DFT results

Task: estimate the WC result for ordered CoNiGe0.5Si1.5 [Pm].
Answer: mean density of states in a window of roughly ±0.2 eV centred on EF 0.368 states/eV per atom

Q: What does PBEsol give for AgCoY2 [P4/mmm] (at the lattice parameters of Ca2CoAg)?
A: The mean density of states in a window of roughly ±0.2 eV centred on EF is 0.789 states/eV per atom, the Fermi velocity averaged over the Fermi surface is 4.226 10⁵ m/s, the spin polarisation in the vicinity of the Fermi level is -0.54 % and the largest atomic spin magnetic moment is 0.844 Bohr magnetons.

Task: estimate the r2SCAN result for AuAgSn3 [C2] (+1.5% uniaxial strain along [100]).
Answer: mean density of states in a window of roughly ±0.2 eV centred on EF 0.352 states/eV per atom, energy difference ΔE with respect to the unstrained lattice 0.661 meV/atom and stress along the uniaxial loading direction (positive for tension) 0.651 GPa

Q: What does PBE give for Sn2Au5Ag [Pm] (at the lattice parameters of AgCu5Sn2)?
A: The mean density of states in a window of roughly ±0.2 eV centred on EF is 0.252 states/eV per atom.

Q: What does r2SCAN give for Pb4C3Ge [Cm]?
A: The mean density of states in a window of roughly ±0.2 eV centred on EF is 0.327 states/eV per atom.

Q: What does PBE give for AgIn2 [R3m]?
A: The mean density of states in a window of roughly ±0.2 eV centred on EF is 0.396 states/eV per atom.

Task: estimate the PBE result for ZrSiO4 [P4/mmm] (remark: doubtful).
Answer: mean density of states in a window of roughly ±0.2 eV centred on EF 0.028 states/eV per atom

Q: What does PBEsol give for Pb2HfNbO6 [P4/mmm] (-0.75% biaxial strain in the (001) plane)?
A: The mean density of states in a window of roughly ±0.2 eV centred on EF is 0.356 states/eV per atom and the mean biaxial stress (tension positive) is -3.025 GPa.